When an O atom (bonded to 2 In and 1 Ga; 2.74 Å from the defect) at interstitial H (charge -1; as H on metal; nearest metals In at 1.8 Å, In at 2.1 Å, Zn at 2.9 Å, In at 3.4 Å and In at 3.5 Å) in amorphous InGaZnO4 of low density (5.53 g/cm³) is calculated with r2SCAN (remark: such values missed their lab check; a learned potential made the glass; usually not the lowest form at this charge), the electric quadrupole coupling constant C_Q of the O-17 nucleus is 4.35 MHz and the EFG tensor asymmetry is 0.23.